rutile TiO2 with 1 Y for Ti and 1 P for Ti in 8 formula units, lowest arrangement found, stress-free, space group P1 by r2SCAN+rVV10 (remark: not checked against measurements) => mean bond length of Y 2.227 Å, shortest bond of Y 2.173 Å, effective coordination number of Y 5.9, largest displacement of Y from its ideal site 0.37 Å, mean bond length of Ti 1.918 Å, shortest bond of Ti 1.765 Å
yttrium- and chlorine-doped TiO₂ anatase (2 Y in place of titanium and 2 Cl in place of oxygen in 8 formula units), most stable ordering identified (P1̄), optimized at zero stress by r2SCAN+rVV10 (remark: not checked against measurements; functionals give different forms of the anatase cell) => mean bond length of Y 2.270 Å, effective coordination number of Y 5.1, mean bond length of Ti 1.919 Å, effective coordination number of Ti 5.1